First-principles data

PtTiS2Se2 (C2/m) was studied in rVV10, where its average distance from the Ti site to its 6 nearest neighbors equals 2.544 Å.